BaBi$_2$O$_4$ (barium bismuth oxide), 2D form by HSEsol → CBM depth below vacuum 1.72 eV
antifluorite lithium sulfide(111), 6.6 Å thick by PBEsol → CBM depth below vacuum 1.17 eV
trigonal GaAlN$_2$ (gallium aluminum nitride) in P3m1, no. 156, (11$\bar{2}$0)-oriented surface, 6.3 Å thick by PBE → CBM depth below vacuum 3.67 eV
InGaTe5 in I-4, (100) surface, 7.9 Å film by PBE → CBM depth below vacuum 3.50 eV